Compound & Symmetry & Case & Functional & Lattice strain Δd/d$_0$ of the (0001) planes [%] \\
\hline
2H-MoTe$_2$ & - & biaxially strained by -1% in the (0001) plane & rev-vdW-DF2 & 0.521 \\
trigonal ReMo$_2$ZrS$_8$ & No. 156 & biaxially strained by -2.4% in the (0001) plane & PBE+D3(BJ) & 0.531 \\
rhombohedral Mo$_2$Si$_5$C$_7$ & No. 160 & biaxially strained by +3% in the (0001) plane & PBEsol & -1.518 \\
trigonal VZrHf$_2$Se$_8$ & No. 164 & biaxially strained by -2% in the (0001) plane & PBE+D3(BJ) & 1.038 \\